HSE06 predicts that HgCu2SiSe4 (I-42m, #121) (under biaxial strain of -3% in the (001) plane) has a lowest Γ-point phonon frequency excluding acoustic modes (imaginary reported as negative) of 38.17 cm-1.
PBEsol gives Co3Fe2Ge (P-3m1, #164) (-3% strain along [0001], no Poisson relaxation) a N(E) within ~0.2 eV of EF of 0.882 states/eV per atom, a spin polarization around the Fermi energy of -53.45 %, a highest spin magnetic moment among all atomic sites of 2.706 μB, an E_strained − E_unstrained of 13.12 meV atom⁻¹ and a uniaxial stress (+ tensile, − compressive) of -12.75 GPa.
r²SCAN predicts that Na4Sn2Se3STe2 (P1) has a cell volume per atom of 34.0 Å³/atom.
LDA predicts that Zn2Li2Ca3P4 (P-3m1, #164) has a hole effective mass mh* harmonically averaged over directions of 0.266 m₀.
r²SCAN+rVV10+SOC predicts that In4AlAs2Bi3 (Imm2, #44) has a calculated band gap of 0.00 eV.
r²SCAN gives Mg5ScPd3Zn3 (Imm2) a N(E) within ~0.4 eV of EF of 0.375 states/eV per atom.
r²SCAN predicts that GaAlIn4N6 (Pm, #6) (-1% [100] uniaxial strain) has a calculated smallest direct gap of 0.560 eV.
r²SCAN predicts that CuCd5 (P4/mmm, #123) (remark: without LO-TO splitting) has a highest optical phonon frequency at Γ of 150 cm-1.
PET-OMAD-S (machine-learned potential) predicts that Cu2STe (R3m, #160) has a lowest Γ-point phonon frequency excluding acoustic modes (imaginary reported as negative) of 44.42 cm-1.
HSE06 predicts that FeSr2BaO5 (Immm, #71) has a magnetic moment per atom of 0.44 μB per atom.
AM05 gives OsNb11 (Immm, #71) a N(E) within ~0.4 eV of EF of 1.119 states/eV per atom.
HSE06 predicts that Li3HF2 (Immm, #71) (remark: doubtful) has a hole effective mass mh* harmonically averaged over directions of 1.357 m₀.
MACE-MPA-0+D3(BJ) (machine-learned potential) gives HgPtCl6 (C2/m) (+3% uniaxial strain along [001], other dimensions held) (remark: without LO-TO splitting) a highest optical phonon frequency at Γ of 330 cm-1.
PBEsol predicts that Rb6ICl5 (P-62m, #189) has a transverse acoustic velocity vT in polycrystalline form of 1.507 km s⁻¹ and a Debye temperature from elastic wave velocities of 150.1 K.
LDA predicts that TiSn2Se6 (C2/m) (on the lattice of HfSn2Se6) has a calculated band gap of 0.00 eV.
r²SCAN gives Y2BiSbTe6 (Pm) (remark: doubtful) a static dielectric constant κ of 32.0.